Pb8Y6OF32 (R-3)
functional: DFT (r2SCAN)
electrons per atom (filled shells, O 2p): 5.0
band centre from the valence band top (filled shells, O 2p): -0.15 eV
electrons per atom (filled shells, F 2p): 5.6
band centre from the valence band top (filled shells, F 2p): -3.45 eV

CsTlPbF4 (I4mm)
functional: r2SCAN+SOC
valence spin splitting: 9 meV
valence spin splitting coefficient α: 0.31 eV Å
conduction spin splitting: 120 meV
conduction spin splitting coefficient α: 0.94 eV Å

Ti3GeN2 (P6_3/mmc)
functional: DFT (r2SCAN)
electrons per atom (filled shells, N 2p): 4.2
band centre from the Fermi level (filled shells, N 2p): -5.61 eV

YbRu2Al10 (Cmcm)
functional: DFT (r2SCAN)
plasma frequency: 2.27 eV
rms Fermi velocity: 2.88 ×10⁵ m/s
resistivity times mean free path: 30.0 ×10⁻¹⁶ Ω m²
lowest plasma frequency: 1.98 eV
highest plasma frequency: 2.46 eV
resistivity times mean free path along best axis: 25.7 ×10⁻¹⁶ Ω m²